Simulation summary

formula & system & method & remark & result \\
\hline
3-layer stack of BN in Ab Ba Ab stacking & stacking order: bottom → top, anions: uppercase & r2SCAN+rVV10 & not checked against measurements & interlayer adhesion energy per interface 20.59 meV/Å^2; Δφ (electrostatic potential in vacuum, above minus below) 0.0 mV; OOP 2D polarization (positive when pointing up) 0.000 pC/m \\
W(NtBu)2(NMe2)2 adsorbed on amorphous Al2O3 with 7.2 OH per nm² & non-dissociative adsorption, θ = 0.45 nm⁻² & ωB97M-V//r2SCAN+rVV10 & not checked against measurements; one small patch, and a learned potential made the glass; the surface is metastable, as it has a lower form; at best metastable, as a reacted form is lower in r2SCAN+rVV10 & energy of adsorption, negative when adsorption is favorable -1.71 eV \\
amorphous InGaZnO4 (cooled at 3 K/ps) & O atom (bonded to 1 In, 1 Ga and 2 Zn; 3.69 Å from the defect) at an O vacancy holding one H (charge +1; as H on metal; the missing O was bonded to 1 In, 1 Ga and 1 Zn; nearest metals In at 1.7 Å, Ga at 2.1 Å, Zn at 2.2 Å, Zn at 2.8 Å and Ga at 3.0 Å) & LAK on r2SCAN geometries & such values missed their lab check; a learned potential made the glass; the sign means little, as η is near 1 & electric quadrupole coupling constant C_Q of the O-17 nucleus 1.65 MHz \\
non-crystalline In$_2$O$_3$ & O atom (bonded to 4 In; 3.65 Å from the defect) at an O vacancy holding one H (charge +1; as H on metal; the missing O was bonded to 3 In; nearest metals In at 1.9 Å, In at 2.0 Å, In at 2.9 Å, In at 3.6 Å and In at 3.7 Å) & DFT (r2SCAN) & not checked against measurements; a learned potential made the glass; without the cell's charged background, about 0.2 eV higher per unit of positive charge; with the core hole its sign may differ & O 1s binding energy shift without final-state effects, relative to the O average in the defect-free film 0.82 eV; defect-induced initial-state shift in the O 1s binding energy of the same atom 0.00 eV \\
initially bare Si0.5Ge0.5(100), with buckled dimers (p(2×2)), after adsorbing 3.3 F per nm² & reaction F(g) → F(surface), 1.23 nm² slab cell & RPBE//r2SCAN+rVV10 & r2SCAN+rVV10 missed its lab check on metals; one random arrangement of the alloy & mean reaction energy between zero coverage and this coverage -5.15 eV \\
aqueous half-reaction [AuCl(H2O)3]²⁺ + 2 e⁻ ⇌ [AuCl(H2O)] + 2 H2O & - & ωB97M-V/SMD//B3LYP-D4 with 12 explicit outer waters plus a DLPNO-CCSD(T) correction found without them & the method's mean absolute error on like measurements is 0.09 V & E° vs SHE 1.43 V \\
MeSO3H adsorbed on hydroxylated anatase TiO2(001), with 4.7 terminal OH per nm² & coverage 0.78 per nm², intact & r2SCAN+rVV10 & not checked against measurements; the real surface's reconstruction is left out; at best metastable, as a reacted form is lower in r2SCAN+rVV10 & energy of adsorption, negative when adsorption is favorable -1.03 eV \\
organosilicate glass (SiCOH) with two methyl groups to three Si (modelled as Si27C18O45H54) & reaction Si-O + HCl → Si-Cl + H-O of one molecule with one Si-O bond, at one 1.65 Å bond picked for a low transition state, with the attacked Si bonded to 3 O and 1 C, and the leaving O to 2 Si at an angle of 127° to the bond & transition-state theory on r2SCAN+rVV10 & not checked against measurements; the glass is a bond-switching model; may be several orders of magnitude too high; rough, as the saddle's unstable mode wasn't resolved; no tunnelling or back reaction & log10 rate coefficient (s⁻¹, molecule already at the bond, 25 °C) -5.4; log10 per-bond rate (s⁻¹, equilibrated with 1 bar of gas, 25 °C) -9.2 \\
single adatom of Ru on W(110) with one quarter of its top-layer sites taken by Ti & - & transition-state theory on PBEsol with r2SCAN+rVV10's prefactor & not checked against measurements; the added element's arrangement is assumed & rate constant k$_{hop}$(25 °C) per path, easiest direction 3e-07 s⁻¹; rate constant k$_{hop}$(100 °C) per path, easiest direction 0.0019 s⁻¹; rate constant k$_{hop}$(250 °C) per path, easiest direction 39 s⁻¹; rate constant k$_{hop}$(400 °C) per path, easiest direction 9900 s⁻¹ \\
wurtzite Al0.75Sc0.25N with Zr on 6.25% of the cation sites and compensating vacancies on 2.08% of the cation sites & stress-free, one quasi-random Al32Sc12Zr3N48 cell & r2SCAN+rVV10 & the same calculation in HSE06 missed its lab check & calculated energy gap (counting any defect levels) 2.78 eV \\
(110) facet of MgF$_2$ & reaction Mg* + 2 F* + 2 HCOOH(g) → Mg vacancy + Mg(HCOO)2(g) + 2 HF(g) at a top Mg atom (originally bonded to 5 F), 1.58 nm² slab cell & r2SCAN+rVV10 & this method missed its lab check on which materials etch & overall energy of reaction per atom etched 5.31 eV \\
a 5-atom Ru cluster on Co(0001) & lowest form found, unreacted with the surface & RPBE & the same calculation in r2SCAN+rVV10 missed its lab check & E$_b$ = [n E$_{adatom}$/slab − E$_{cluster}$/slab − (n − 1) E$_{slab}$]/n 0.57 eV; E$_{detach}$ (one atom to an isolated adatom) 0.61 eV; E$_{form}$ per atom (vs. bulk metal) 1.22 eV; cluster binding energy per atom with respect to atoms in vacuum (> 0 if bound) 4.75 eV; fragmentation energy into adsorbed clusters of 3 and 2 atoms 1.48 eV \\
first transition state in the aqueous cleavage of the Si-H bond of Si(SiH3)(OH)2-H (a cluster model of silicon) by F⁻ & 3 further explicit waters, etchant at 1 mol/L, associative path; at this point: Si-F forms & B3LYP-D4/C-PCM & - & length of the Si–H bond to the leaving group 1.478 Å; imaginary frequency magnitude 60 cm^-1; forming Si–F bond distance 2.229 Å; entering group–reaction centre–leaving group angle 79 deg \\
the reaction CF2O* → CFO* + F* on Ru(0001) & - & rev-vdW-DF2 & not checked against measurements & reaction energy relative to isolated adsorbed species, without coadsorbate interactions -0.89 eV \\
gas-phase dissociation Zn(allyl)⁺ → Zn⁺ + allyl & - & ωB97M-V//ωB97X-D3(BJ) & not checked against measurements & 0 K dissociation energy 2.46 eV \\
Gd on the Hf sublattice at the 180° domain boundary on (100) in polar orthorhombic HfO$_2$ (Pca2_1, No. 29) & with the tetragonal pattern reversed and the polar layers in register, charge -1, defect at (0, 0, 0) of the non-polar parent's cell, one defect per 51 Å² of wall, wall moving with oxygen crossing the cation plane & r2SCAN on r2SCAN+rVV10 geometries & not checked against measurements; uncorrected for its images' field, which can attract the wall & E$_b$ (wall step through the defect, easier direction) 0.030 eV; barrier to the wall stepping through the defect in the less favorable direction 0.258 eV; overall energy barrier for the domain wall to pass the defect, easier direction 0.346 eV; highest overall energy barrier for domain-wall motion past the defect in the harder direction 0.347 eV \\
uncovered (111) face of rhodium & Ta atom (bonded to 5 Cl, and to 3 Rh of the surface) of intact adsorbed TaCl5, coverage 1.01 × 10¹⁴ cm⁻² & r2SCAN ΔSCF on r2SCAN+rVV10 geometries & not checked against measurements; less sure for a transition metal in a compound & shift in Ta 4f7/2 core ionisation energy (binding energy plus adsorbate-free surface work function) relative to tantalum attached to 5 Cl in TaCl$_5$ gas -4.36 eV; Ta 4f7/2 BE shift due to initial-state effects, relative to Ta with bonds to 5 Cl in TaCl$_5$ vapor, with the adsorbate-free surface's WF added -1.16 eV; final-state (FS) term of the Ta 4f7/2 CLS (ref. Ta bound to 5 Cl in TaCl$_5$ gas, adsorbate-free surface WF added) -3.20 eV \\
atomic Al adsorbed on Al-terminated NiAl(100) & slab cell with a surface area of 1.0 nm² & rev-vdW-DF2 & not checked against measurements & average formation energy per adsorbate at a coverage of 1.0 nm⁻², relative to bulk Al -0.53 eV; average formation energy per adsorbate at a coverage of 4.0 nm⁻², relative to bulk Al -0.39 eV; average formation energy per adsorbate at a coverage of 6.0 nm⁻², relative to bulk Al -0.29 eV; average formation energy per adsorbate at a coverage of 8.0 nm⁻², relative to bulk Al -0.23 eV; average formation energy per adsorbate at a coverage of 12.1 nm⁻², relative to bulk Al -0.17 eV; average formation energy per adsorbate at a coverage of 14.1 nm⁻², relative to bulk Al -0.13 eV \\
bare TiN(100) versus amorphous Al2O3 with 7.2 OH per nm² & initial uptake of bis(tert-butylimido)bis(dimethylamido)molybdenum after the inhibitor aniline (100 Pa; a full layer wherever it stays), precursor at 10 Pa & transition-state theory on rev-vdW-DF2//r2SCAN+rVV10 (no better than guessing on published processes) & this method missed its lab check on sticking probabilities; first steps on ideal surfaces, not a film's selectivity; one patch of a glass that a learned potential made; the slab has a lower form; this approach missed its lab check on selectivity; uptake on TiN(100) may be too low & log10(rate on TiN(100) / rate on Al$_2$O$_3$) at 150 °C -72.9 \\
clean (110) facet of Mo & Mo(CO)6 adsorbed on a full inhibitor layer of methanesulfonic acid (bound by MeSO3H → CH3SO3* + ½ H2; 5.9 per nm²), less one molecule per cell,, in-plane cell area 1.54 nm² & rev-vdW-DF2//r2SCAN+rVV10 & not checked against measurements; the reference layer relaxed to a lower form & adsorption energy for molecular (undissociated) adsorption, negative if favourable -0.39 eV \\
gas-phase reaction GeH2Cl2 → GeH2Cl + Cl & - & a collision-limit estimate on CCSD(T)//PBE0-D3(BJ) & not checked against measurements & maximum possible log10 k∞ at 200 °C, k∞ in s⁻¹ -26.5; maximum possible log10 k∞ at 300 °C, k∞ in s⁻¹ -18.9; maximum possible log10 k∞ at 400 °C, k∞ in s⁻¹ -13.5 \\
layered hexagonal AlN doped with 8.33 cat% La, held flat & in-plane lattice fixed to that of wurtzite (0001) at -1% biaxial strain, one Al$_{44}$La$_4$N$_{48}$ special quasirandom structure & r2SCAN+rVV10 & - & average Bader charge per Al atom 2.50 e; average Bader charge per La atom 1.78 e; average Bader charge per N atom -2.44 e \\
gas-phase reaction MoOF2 → MoF2 + O & - & r2SCAN+rVV10//PBE0-D3(BJ) & not checked against measurements & Δ$_r$H(298 K) 672.4 kJ/mol \\
non-crystalline In–Ga–Zn oxide with [In]:[Ga]:[Zn] = 2:1:3 & O atom (neighbours Zn at 1.90 Å (which has 4 O), Zn at 1.99 Å (5 O), In at 2.18 Å (5 O), Ga at 2.19 Å (5 O)), sample 2, generated by quenching, no defect introduced & HSE06 ΔSCF on r2SCAN geometries & not checked against measurements; a learned potential made the glass & core-electron binding energy shift ΔCEBE of O 1s from the O mean in the defect-free film -0.58 eV \\